Calculated properties

* In-Ga-Zn oxide (amorphous, 2:1:1 metal atomic ratio), In atom (bonded to 6 O; 4.00 Å from the defect) at interstitial H (charge -1; as a hydroxyl; nearest metals Zn at 2.6 Å, Ga at 2.7 Å, In at 2.7 Å, In at 2.7 Å and Zn at 3.1 Å): LAK on r2SCAN geometries (remark: such values missed their lab check, which had only other elements; a learned potential made the glass; it may ionize in a larger cell; metals trap two of the electrons, and in HSE06 such forms are almost never as stable as charge +1) QCC C_Q for In-115 -95 MHz
* In-Ga-Zn oxide (amorphous, 2:3:1 metal atomic ratio), In atom (bonded to 6 O; 3.27 Å from the defect) at an O vacancy with one H 2.0 Å away (charge -1; as H on metal; the missing O was bonded to 1 In and 2 Ga; the metals nearest to the vacant site are In at 1.5 Å, Ga at 2.0 Å, Ga at 2.6 Å, Zn at 3.3 Å and Ga at 3.4 Å): r²SCAN (remark: such values missed their lab check, which had only other elements; a learned potential made the glass; it may ionize in a larger cell; metals trap two of the electrons, and in HSE06 such forms are almost never as stable as charge +1) QCC C_Q for In-115 -203 MHz, electric field gradient asymmetry parameter 0.18